Crystal & Space group & Method & Static dielectric constant & measured \\
\hline
HfGeC6 & P63mc & r2SCAN & 12.1 & - \\
monoclinic WO$_3$ & No. 14 & r2SCAN & 86.7 & static permittivity 300 \\